{"formula": "Mo", "sg": "Pm-3n", "case": "(001) surface, 5.6 Å film", "xc": "r²SCAN", "WF [eV]": 4.07, "measured": "Mo (bcc, Im-3m): work function 4.53 eV (single crystal, (001) face)"}